Simulation summary

We ran B2GP-PLYP-D3(BJ)//ωB97X-D3(BJ) on gaseous CrCp(CO)(NO)⁺ (doublet, cation of: carbonyl(cyclopentadienyl)(nitrosyl)chromium) (remark: a ground state's spin is unsure) and found that its electronic energy of the sextet relative to the doublet is 0.36 eV.